Calculated properties

Compound	System	Theory	Remark	Result
homogeneous gas-phase protolytic reaction between MoO2Br2 and HCOOH producing MoO2(HCOO)Br and HBr	-	PW6B95-D3(BJ)//ωB97X-D3(BJ)	the same calculation in ωB97M-V missed its lab check on transition metals' reaction enthalpies	ΔH_rxn at 298 K 33.1 kJ mol⁻¹
gas-phase reaction MoOF4 + SiCl(OSiH3)3 → Mo(OSi(OSiH3)3)ClF4	second reactant: a molecular model of a chloride; surface modeled: silica	PW6B95-D3(BJ)//ωB97X-D3(BJ)	not checked against measurements	ΔH_rxn at 298 K -2.0 kJ mol⁻¹
the gas-phase reaction WOBr4 → WBr4 + O	-	CCSD(T)//PBE0-D3(BJ)	not checked against measurements	enthalpy of reaction at 298 K 573.5 kJ mol⁻¹
gas-phase reaction P(NEtMe)3 + H2O → P(NEtMe)2(OH) + HNEtMe	-	r2SCAN-D4//PBE0-D3(BJ)	not checked against measurements	enthalpy of reaction at 298 K -21.6 kJ mol⁻¹
the gas-phase reaction MoOF4 + SiH(OSiH3)3 → Mo(Si(OSiH3)3)(OH)F4	second reactant: a molecular model of a hydride; surface modeled: silica	PW6B95-D3(BJ)//ωB97X-D3(BJ)	not checked against measurements; a species has a lower, rearranged form	ΔH_rxn at 298 K 74.7 kJ mol⁻¹
the gas-phase reaction cyclo[CH2CH2CH2CH2CH2CH2] → cyclo[CH2CH2CH2CH2CHCH] + H2	-	CCSD(T)//PBE0-D3(BJ)	not checked against measurements	enthalpy of reaction at 298 K 119.4 kJ mol⁻¹
the gas-phase reaction Co(iPr-amd)2 → Co(iPr-amd)(CH3) + CH3CH(CH3)NCNCH(CH3)CH3	iPr-amd: N,N'-diisopropylacetamidinate	optB88-vdW//PBE0-D3(BJ)	not checked against measurements	enthalpy of reaction at 298 K 222.2 kJ mol⁻¹
gas-phase reaction CH2CHNH2 → CH2CHNH + H	-	RPBE//PBE0-D3(BJ)	-	enthalpy of reaction at 298 K 343.4 kJ mol⁻¹
homogeneous gas reaction TaI5 + SiF2 → Ta(SiF2I)I4 (bond insertion)	-	PBE0-D3(BJ)//ωB97X-D3(BJ)	the same calculation in ωB97M-V missed its lab check on transition metals' reaction enthalpies; the bond is only partly broken in the product	ΔH_rxn at 298 K -136.4 kJ mol⁻¹
gas-phase reaction GaMe2(OiPr) → GaMe2(OH) + propene	-	r2SCAN-D4//PBE0-D3(BJ)	not checked against measurements	enthalpy of reaction at 298 K 63.1 kJ mol⁻¹
gas-phase reaction CH3C(CH2)NCH2 → CH3CCH + CH2NH	-	r2SCAN-D4//PBE0-D3(BJ)	not checked against measurements	enthalpy of reaction at 298 K 160.5 kJ mol⁻¹
gas-phase reaction TeH(OH) → Te + H2O	-	r2SCAN-D4//PBE0-D3(BJ)	not checked against measurements; spin-orbit coupling is treated only roughly	enthalpy of reaction at 298 K 38.3 kJ mol⁻¹
gas-phase reaction PH2(iPr) → PH + C3H8	-	ωB97M(2)//PBE0-D3(BJ)	not checked against measurements	enthalpy of reaction at 298 K 196.8 kJ mol⁻¹
the gas-phase reaction SiCl3N(C(CH3)(NCH3))(CH3) → CH3NC(CH3)NCH2 + SiHCl3	-	ωB97M(2)//PBE0-D3(BJ)	not checked against measurements	enthalpy of reaction at 298 K 211.9 kJ mol⁻¹
abstraction reaction MoOCl4 + CH3 → MoOCl3 + CH3Cl in the gas phase	-	r2SCAN-D4//ωB97X-D3(BJ)	the same calculation in ωB97M-V missed its lab check on transition metals' reaction enthalpies	ΔH_rxn at 298 K -103.5 kJ mol⁻¹
metathesis reaction In(CH3)3 + AlI3 → In(CH3)2I + Al(CH3)I2 in the gas phase	-	CCSD(T)//ωB97X-D3(BJ)	not checked against measurements	ΔH_rxn at 298 K -50.7 kJ mol⁻¹
the gas-phase reaction GeMe3(NHEt) → GeMe3(NH2) + C2H4	-	ωB97M-V//PBE0-D3(BJ)	not checked against measurements	enthalpy of reaction at 298 K 65.3 kJ mol⁻¹; Gibbs free energy change of the reaction at 298 K and 1 bar 18 kJ mol⁻¹; Gibbs free energy change of the reaction at 500 K and 1 bar -16 kJ mol⁻¹; Gibbs free energy change of the reaction at 700 K and 1 bar -50 kJ mol⁻¹
gas-phase reaction In(OiPr)3 + H2S → In(OiPr)2(SH) + iPrOH	-	CCSD(T)//PBE0-D3(BJ)	not checked against measurements	enthalpy of reaction at 298 K -50.4 kJ mol⁻¹
gas-phase reaction OCHNCO → HCO + NCO	-	PBE0-D3(BJ)	not checked against measurements	enthalpy of reaction at 298 K 397.1 kJ mol⁻¹; entropy change of the reaction at 298 K and 1 bar 162 J/(mol K)
gas-phase reaction HfF4 + H2S → HfF3(SH) + HF	-	CCSD(T)//PBE0-D3(BJ)	not checked against measurements	enthalpy of reaction at 298 K 94.0 kJ mol⁻¹
the gas-phase ligand exchange MoO2F2 + AlH(CH3)2 → MoH(O)2F + Al(CH3)2F	-	PW6B95-D3(BJ)//ωB97X-D3(BJ)	not checked against measurements	ΔH_rxn at 298 K -70.7 kJ mol⁻¹
the gas-phase reaction Ga(OEt) → GaH + MeCHO	-	PBE0-D3(BJ)	not checked against measurements	enthalpy of reaction at 298 K 197.7 kJ mol⁻¹; ΔrS(298 K, 1 bar) 139 J/(mol K)
gas-phase reaction Si(CH3)3(N(CH3)2) + Si(O)(OSiH3)3 → Si(CH3)3(N(CH2)(CH3)) + Si(OH)(OSiH3)3	second reactant: a molecular model of a non-bridging oxygen, which is an Si-O radical; surface modeled: silica	ωB97M-V//ωB97X-D3(BJ)	not checked against measurements	ΔH_rxn at 298 K -130.4 kJ mol⁻¹; ΔG_rxn (100 °C, 1 bar) -131.1 kJ mol⁻¹; ΔG_rxn (200 °C, 1 bar) -132.0 kJ mol⁻¹; ΔG_rxn (300 °C, 1 bar) -133.2 kJ mol⁻¹; ΔG_rxn (400 °C, 1 bar) -134.6 kJ mol⁻¹
gas-phase reaction Ru(cymene)(chd) → Ru(chd) + cymene	chd: 1,3-cyclohexadiene, cymene: p-cymene	RPBE//PBE0-D3(BJ)	not checked against measurements	enthalpy of reaction at 298 K 226.0 kJ mol⁻¹